{"formula": "M-type lutetium tantalate", "case": "-0.8% biaxial strain in the (001) plane", "xc": "TASK", "calculated band gap [eV]": 5.2}
{"formula": "CaAl₂Ge₂", "sg": "P3̄m1", "xc": "WC", "calculated band gap [eV]": 0.0}
{"formula": "HfSnTe₄", "sg": "P1̄", "xc": "HSE06+D3(BJ)", "calculated band gap [eV]": 0.0}
{"formula": "Hf₆W₃PdAu₂", "sg": "Cmmm", "xc": "PBEsol", "calculated band gap [eV]": 0.0}
{"formula": "SrCa₂Ag", "sg": "P4mm", "xc": "HSEsol", "calculated band gap [eV]": 0.0}
{"formula": "K₂ZnGeCl₆", "sg": "R3", "case": "+3% biaxial strain in the (10-10) plane", "xc": "B3LYP", "calculated band gap [eV]": 5.2}
{"formula": "ScHfN₂", "sg": "P6₃/mmc", "xc": "HSE12s+SOC", "calculated band gap [eV]": 0.0}
{"formula": "Sr₂MgAlIn₂", "sg": "Cm", "xc": "BEEF-vdW", "calculated band gap [eV]": 0.0}
{"formula": "NbTa₄", "sg": "I4/mmm", "xc": "r2SCAN+SOC", "calculated band gap [eV]": 0.0}
{"formula": "PtPdNi₂Si₂", "sg": "P3m1", "xc": "r²SCAN", "calculated band gap [eV]": 0.0}
{"formula": "Zr₂NbMo₅", "sg": "C2/m", "xc": "HSE06", "calculated band gap [eV]": 0.0}
{"formula": "VCrPt₄", "sg": "Pmmm", "case": "+1.5% uniaxial strain along [010]", "xc": "HSE06", "calculated band gap [eV]": 0.0}
{"formula": "KCs₂P", "sg": "Fm3̄m", "xc": "PBEsol+D3", "calculated band gap [eV]": 0.6}
{"formula": "BeHgZn₂Te₄", "sg": "I4̄", "xc": "HSE06", "calculated band gap [eV]": 1.9}
{"formula": "AgAuTe₂", "sg": "C2/m", "xc": "PBEsol", "calculated band gap [eV]": 0.0}
{"formula": "Hf₂Mn₃Ga", "sg": "R3̄m", "xc": "PBEsol", "calculated band gap [eV]": 0.0}
{"formula": "Ca₂TeI₂", "sg": "R3̄m", "case": "on the lattice of Sr2TeI2", "xc": "r2SCAN+rVV10", "calculated band gap [eV]": 3.1}
{"formula": "Sn₂TiS₃Se₃", "sg": "P3m1", "case": "at 2 GPa", "xc": "GW (G₀W₀@HSE06)", "calculated band gap [eV]": 1.1}
{"formula": "CaIn₂SnO₆", "sg": "R3", "case": "+1.5% biaxial strain in the (10-10) plane", "xc": "HSE06", "calculated band gap [eV]": 3.2}
{"formula": "A15 vanadium-gallium", "sg": "Pm3̄n", "case": "+5.4% shear strain between [110] and [001]", "xc": "LDA", "calculated band gap [eV]": 0.0, "measured": "unstrained V3Ga (β, Cr3Si type, Pm-3n): band gap 0 eV (a metal, no gap)"}
{"formula": "Mg₅CdPt₄Au₂", "sg": "I4/mmm", "case": "at 15 GPa", "xc": "HSEsol", "calculated band gap [eV]": 0.0}
{"formula": "NbTa₂MoB₄", "sg": "Amm2", "xc": "LDA", "calculated band gap [eV]": 0.0}
{"formula": "4H-silicon carbide", "case": "+1.5% shear strain between [0001] and [1-100]", "xc": "RS-DDH", "calculated band gap [eV]": 3.2, "measured": "unstrained SiC (4H, P63mc): band gap 3.26 eV (below 5 K)"}
{"formula": "Na₂HgSiS₄", "sg": "I4̄2m", "xc": "optPBE-vdW", "calculated band gap [eV]": 1.1}